Simulation summary

PBEsol predicts that Hf grain-boundary diffusion in the Σ = 11 (113)[1-10] symmetric tilt GB of FCC Cu (remark: the same calculation in r2SCAN missed its lab check) has an excess energy of Hf on a substitutional site over the most favorable Hf configuration there of 0.00 eV and an energy of the Hf–vacancy complex on Cu sites above the most stable Hf configuration there of 0.23 eV.